[HSE06] baddeleyite-type HfO₂, pair made of a substitutional Al impurity at the Hf site and a vacant O site, on the O site with 3 Hf neighbours at a mean 2.08 Å, net spin 1 μB at charge 0 and 0 μB at charge -1, in a metastable form at charge -1 (remark: such barriers missed their lab check, and real ones can be far lower): classical capture barrier from the configuration-coordinate curves (electron capture at charge 0) = 0.00 eV, Marcus capture barrier (electron capture at charge 0) = 0.01 eV